## reaction SiF* + H* → HF* + Si* on Ru(0001)
rev-vdW-DF2 results
remark: this method missed its lab check
transition-state energy relative to the separately adsorbed reactants: 2.38 eV

## amorphous SiO2 with 4.1 OH per nm², etch step (*O)2Si(OH)2 + HF(g) → (*O)2SiF(OH) + H2O(g) (HF replacing OH), at a site where one Si atom starts bonded to O at 1.60, O at 1.63, O at 1.64, O at 1.64 Å, 1.45 nm² cell
r2SCAN+rVV10 results
remark: one patch of a glass that a learned potential made; one site of one small amorphous model; the surface is metastable, as it has a lower form
QTAIM charge of the reacting Si atom in the transition state: 3.34 e
QTAIM charge of the reacting O atom in the transition state: -1.41 e
QTAIM charge of the reacting F atom in the transition state: -0.80 e
QTAIM charge of the reacting H atom in the transition state: 0.69 e

## non-crystalline InGaZnO4, Zn atom (bonded to 5 O; 3.56 Å from the defect) at interstitial H (charge -1; as a hydroxyl; nearest metals Zn at 2.5 Å, Zn at 2.5 Å, Ga at 2.7 Å, In at 2.9 Å and Ga at 3.0 Å)
r2SCAN results
remark: such values missed their lab check; a learned potential made the glass; it may ionize in a larger cell; metals trap two of the electrons, and in HSE06 such forms are almost never as stable as charge +1
C_Q(⁶⁷Zn): -13.0 MHz
quadrupolar asymmetry parameter η_Q: 0.67

## fluorinated (001)-oriented m-HfO2 slab with 7.6 bridge-bonded F atoms per nm², Cl atom (bonded to Mo) of intact adsorbed MoO2Cl2, at a coverage of 0.95/nm²
HSE06 ΔSCF on r2SCAN+rVV10 geometries results
remark: not checked against measurements; one of several forms of this termination; the surface is metastable, as it has a lower form; partly dissociated, with a bond stretched by over 18%
ΔBE(Cl 2p3/2) vs. Cl bonded to Mo in MoO2Cl2(g): -1.53 eV

## Si0.5Ge0.5(100)-(2×1), with one H on each dimer atom, surface Ge atom (bonded to H, 2 Si and Ge; level with the surface's top heavy atom; one of 2 alike)
HSE06 ΔSCF on r2SCAN+rVV10 geometries results
remark: one random arrangement of the alloy; a 3p hole stands in for the 3d one
vacuum-referenced Ge 3d5/2 core-level binding energy calibrated against one experimental peak: 33.90 eV
ΔBE(Ge 3d5/2) vs. the substrate peak: 0.21 eV

## Mo (molybdenum) (#229), interstitial Ar diffusion, Ar in 5-fold Mo coordination at the rate-determining saddle point for three-dimensional diffusion
r2SCAN results
lower vibrational energy ħω of Ar perpendicular to the migration path (host atoms fixed): 50 meV
upper local-mode energy ħω_⊥ of argon transverse to the path (frozen host): 55 meV

## Me2AlCl on Si(111) whose top Si atoms each carry one F, undissociated, 0.87 molecules/nm²
r2SCAN+rVV10 results
remark: not checked against measurements; an idealized termination; at best metastable, as a reacted form is lower in r2SCAN+rVV10
E_ad with ½ E([AlMe2Cl]2) as the gas-phase reference: 0.23 eV